Computed values

Compound; Space group; System; Method; Remark; Isotropic ¹³C hyperfine coupling constant [MHz]; Dipolar part of the ¹³C hyperfine interaction, (A∥ − A_iso)/2 [MHz]
4H-SiC; P63mc; Cd on Si's site, 4H polytype, charge +1, spin 3/2, on the hexagonal site of Si, about C3v symmetry, nucleus: C with 3 Si at 1.86 Å and 1 Cd at 2.18 Å, with the most spin, mean of 4 alike; r2SCAN on HSE06 geometries; in a test radical the isotropic part was over 25% off the all-electron value; 20.9; 13.0
C; Fd-3m; vanadium (V, which isn't a vacancy) on C's site, charge -1, spin 1, about Td symmetry, nucleus: C with 4 C at 1.49 to 1.56 Å, 2.57 Å from the atom with the most spin, mean of 12 alike; r2SCAN on HSE06 geometries; in a test radical the isotropic part was over 25% off the all-electron value; 21.6; 1.36